PBEsol gives InGaTe5 [I-4, no. 82] a calculated band gap of 0.77 eV.

GW (G₀W₀@r2SCAN) gives Zn2GeSiN4 [I-42m, no. 121] (-2% uniaxial strain along [001]) a calculated band gap of 3.44 eV.